Computed values

According to HSE06+D3(BJ), CH<sub>4</sub>As<sub>2</sub>Te in P2<sub>1</sub>/c has a calculated band gap of 1.9 eV. At the DFT-HSE06 level, CoCu<sub>2</sub>Al<sub>4</sub> in C2/m shows a calculated band gap of 0.0 eV. At the WC level, InGaAl₈As₄P₆ in Pm ((001) plane strained biaxially by +0.75%) shows a calculated band gap of 1.3 eV. According to HSE03, Ti<sub>12</sub>CO<sub>3</sub>N<sub>2</sub> in Cmm2 (at 2.5 GPa) has a calculated band gap of 0.0 eV. At the DFT-HSE06 level, Cs2NaScCl6 double perovskite in Fm-3m (+2% biaxial strain in the (001) plane, other dimensions held) shows a calculated band gap of 5.5 eV. At the DFT-HSE06 level, MoCo<sub>4</sub>Al<sub>5</sub> in P4/mmm (-1.2% biaxial strain in the (001) plane) shows a calculated band gap of 0.0 eV. At the DFT-PBEsol level, PbHg<sub>2</sub>S<sub>3</sub> in Cc (on the lattice of CdHg2S3) shows a calculated band gap of 1.2 eV. According to DFT-r2SCAN, LiNaBi<sub>2</sub>Se<sub>4</sub> in P2/m has a calculated band gap of 1.4 eV. According to LAK, Mg<sub>6</sub>Te<sub>5</sub>Se in C2/m (-3.6% uniaxial strain along [010]) has a calculated band gap of 0.8 eV. At the DFT-HSE06 level, Ba2ZnAl in Imm2 (-2.25% biaxial strain in the (100) plane) shows a calculated band gap of 0.0 eV. According to DFT-HSE06, WMo<sub>2</sub>O<sub>8</sub> in C2/m has a calculated band gap of 0.0 eV. At the AM05+SOC level, B2 TaRu shows a calculated band gap of 0.0 eV. According to HISS, Pd<sub>3</sub>Ga in P6<sub>3</sub>/mmc (on the lattice of Pd3Al) has a calculated band gap of 0.0 eV. At the vdW-DF3-opt2 level, Re<sub>2</sub>S<sub>3</sub>Se in R3m (remark: doubtful: it relaxed to a cell whose proportions differ from the given one's by over 8%) shows a calculated band gap of 0.0 eV. At the DFT-HSE06 level, Cs<sub>2</sub>PdHgBr<sub>6</sub> in I4/mmm (-3% uniaxial strain along [100]) shows a calculated band gap of 2.5 eV. At the vdW-DF3-opt2 level, MgZn<sub>4</sub>S<sub>4</sub>Se in Imm2 shows a calculated band gap of 1.9 eV. According to GW (G0W0 from HSE06), KSbI<sub>4</sub> in C2/m (+1.5% biaxial strain in the (100) plane) (remark: doubtful: the k-points may have missed a band edge, or a crossing of bands) has a calculated band gap of 2.8 eV. According to r2SCAN0, Cu<sub>6</sub>V<sub>2</sub>S<sub>4</sub>TeSe<sub>3</sub> in Cm (-0.5% biaxial strain in the (001) plane) has a calculated band gap of 2.4 eV. According to DFT-PBEsol, Mg2MoInO6 in R3 (+2% biaxial strain in the (0001) plane) has a calculated band gap of 0.0 eV. At the HSE12s level, Hf5Ti3Ta6 in Pm shows a calculated band gap of 0.0 eV. At the MVS level, La3PdGa5 in P-62m shows a calculated band gap of 0.0 eV. At the GW (G0W0 from r2SCAN) level, GaBN<sub>2</sub> in P-6m2 shows a calculated band gap of 3.0 eV. According to HSE06+D3, BiSc<sub>5</sub>Se<sub>6</sub>Te<sub>3</sub> in P3m1 has a calculated band gap of 1.4 eV. According to HSE06+D3(BJ), PbH<sub>4</sub> in C2/c (at 2 GPa) has a calculated band gap of 4.4 eV.